Computed values

In2GaAlSb4 (Pmm2) by LDA (remark: doubtful: the gap is so narrow that the bands may be crossed or inverted) → theoretical smallest direct gap 0.120 eV
cubic FeMn$_2$Ge (F-43m) by rMGGAC (remark: doubtful) → density of states within about 0.2 eV of the Fermi level 0.621 states/eV per atom, mean Fermi velocity 1.708 10⁵ m/s, spin polarisation near the Fermi level 18.98 %, largest spin moment on one atom 3.640 μB
tetragonal Al$_2$Co$_2$Ti (I4/mmm), at 4 GPa by optB86b-vdW → magnetic moment 0.49 μB/atom
orthorhombic ordered AlP$_{0.8}$Sb$_{0.2}$ (Imm2) by PET-MAD-S 1.6 (machine-learned potential) → volume 22.1 Å³/atom